| crystal | symmetry | case | theory | result | observed |
|---|---|---|---|---|---|
| MnFeF6 | P-421m, #113 | - | r²SCAN+U | density 3.66 g/cm³ | - |
| Cs2BaCaSb2 | P-4m2, #115 | - | r²SCAN+rVV10 | density 4.02 g/cm³; energy above competing phases 63 meV/atom; cohesive energy 2.89 eV/atom | - |
| HfZrNb2Ge | I4/mmm, #139 | - | r²SCAN | density 9.17 g/cm³; cohesive energy 6.06 eV/atom; states at Fermi level 0.739 per eV per atom | - |
| YNiPdIn | F-43m, #216 | - | r²SCAN | density 8.44 g/cm³; cohesive energy 4.41 eV/atom; states at Fermi level 0.55 per eV per atom | - |
| NiTeO4 | P-421m, #113 | - | r²SCAN+U | density 6.33 g/cm³; energy above competing phases 22 meV/atom | - |
| La2MnI | Fd-3m, #227 | - | GGA-PBE | density 5.85 g/cm³; energy above competing phases 348 meV/atom; cohesive energy 3.61 eV/atom; states at Fermi level 1.21 per eV per atom | - |
| ScIr3B | Pm-3m, #221 | - | r²SCAN | density 15.05 g/cm³; cohesive energy 7.02 eV/atom; states at Fermi level 0.417 per eV per atom | - |
| Tm2OsIr3B4 | C2 | - | GGA-PBE | density 13.08 g/cm³; energy above competing phases 11 meV/atom; states at Fermi level 0.41 per eV per atom | - |
| LiBaSb | P63/mmc, #194 | - | GGA-PBE | density 4.58 g/cm³; energy above competing phases -89 meV/atom; cohesive energy 3.03 eV/atom | - |
| Ta2V3Fe | P63/mmc | - | r²SCAN | density 10.93 g/cm³; energy above competing phases -9 meV/atom; cohesive energy 5.91 eV/atom; states at Fermi level 0.70 per eV per atom | - |
| KCuAlF6 | P-421m, #113 | - | r²SCAN+rVV10 | density 3.51 g/cm³; energy above competing phases 49 meV/atom; cohesive energy 4.61 eV/atom | - |
| Ag5SbS4 | Cmc21 | - | r²SCAN | density 6.17 g/cm³; energy above competing phases 8 meV/atom; cohesive energy 3.05 eV/atom | density 6.2 g/cm³ (stephanite, specific gravity of mineral) |
| Cs2MgVF6 | Fm-3m, #225 | - | r²SCAN | density 5.00 g/cm³; energy above competing phases 26 meV/atom; cohesive energy 4.56 eV/atom | - |
| SrCeN2 | R-3m | - | r²SCAN | density 6.19 g/cm³; cohesive energy 5.24 eV/atom | - |
| Bi2PtO4 | C2/c, #15 | - | r²SCAN+rVV10 | density 10.17 g/cm³; energy above competing phases 71 meV/atom; cohesive energy 4.29 eV/atom | - |
| Sr3Fe2O5Cl2 | I4/mmm | - | r²SCAN+U+rVV10 | density 4.75 g/cm³; energy above competing phases -22 meV/atom | - |
| NaHg4Sb3 | R-3m, #166 | - | GGA-PBE | density 7.73 g/cm³; energy above competing phases 77 meV/atom; cohesive energy 1.26 eV/atom; states at Fermi level 0.19 per eV per atom | - |
| Ni2Be2Cd | I4/mmm, #139 | - | r²SCAN | density 6.92 g/cm³; energy above competing phases 467 meV/atom; cohesive energy 3.50 eV/atom; states at Fermi level 0.44 per eV per atom | - |
| KTaS5 | C2221, #20 | - | r²SCAN+rVV10 | density 3.65 g/cm³; energy above competing phases 100 meV/atom; cohesive energy 4.38 eV/atom | - |
| SbBO4 | Cmcm, #63 | - | r²SCAN | density 5.46 g/cm³; energy above competing phases 68 meV/atom; cohesive energy 5.17 eV/atom | - |
| Hg2TaF6 | P-1, #2 | ISPIN = 1 | r²SCAN+rVV10 | density 7.64 g/cm³; cohesive energy 4.37 eV/atom | - |
| RbRu2O4F3 | C2, #5 | - | r²SCAN+rVV10 | density 4.77 g/cm³; energy above competing phases 72 meV/atom; cohesive energy 4.51 eV/atom | - |
| BiSi2BO4(BO3)2 | C2, #5 | - | r²SCAN | density 3.73 g/cm³; energy above competing phases 107 meV/atom; cohesive energy 6.13 eV/atom | - |
| SrFe2O4 | P-31m | - | r²SCAN | density 4.32 g/cm³; energy above competing phases 21 meV/atom; cohesive energy 5.36 eV/atom | - |